Calculated properties

Crystal & System & Functional & Remark & ⁷¹Ga quadrupole coupling constant (C_Q) [MHz] \\
\hline
non-crystalline InGaZnO4 formed by cooling at 270 kelvin per picosecond & Ga atom (bonded to 4 O; 2.51 Å from the defect) at an O vacancy (charge +2; the missing O was bonded to 1 In, 1 Ga and 1 Zn; nearest metals In at 1.9 Å, Zn at 2.0 Å, Ga at 2.5 Å, Ga at 3.1 Å and Ga at 3.3 Å) & HSE06 on r2SCAN geometries & such values missed their lab check; a learned potential made the glass & 21.5 \\